Computed values

transition-state theory on r2SCAN+rVV10 gives bis(ethylcyclopentadienyl)ruthenium adsorbed on a full inhibitor layer of (dimethylamino)dimethyl(octyl)silane (bound by SiMe2(nOct)(NMe2) + H* → SiC10H23* + C2H7N; 2.8 per nm²) on non-crystalline SiO₂ with 4.1 surface OH groups per square nanometer (1.45 nm² periodic slab, gas held at 10 Pa) (remark: not checked against measurements; one patch of a glass that a learned potential made; the slab has a lower form; with estimated vibrations) a base-10 logarithm of the equilibrium fractional coverage of the intact adsorbate at 250 °C, without reactions of -4.8.